{"compound": "Hf4ZrTi3S16", "space_group": "P-3m1", "method": "B3LYP", "remark": "doubtful: it includes the strain energy of another functional's geometry", "energy of mixing from HfZrS4 and HfTiS4 in the P-3m1 structure [meV/atom]": 1.523}
{"compound": "Hf2ZrTiS8", "space_group": "P2/m", "method": "r²SCAN+D3(BJ)", "energy of mixing from HfZrS4 and HfTiS4 in the P-3m1 structure [meV/atom]": 2.882}